DFT results

## MoCl₄* + B* → MoCl₃* + BCl* step on the (111) surface of Mo
optB88-vdW//rev-vdW-DF2 results
remark: this method puts whole depositions too far uphill
reaction energy (each species adsorbed separately): -1.21 eV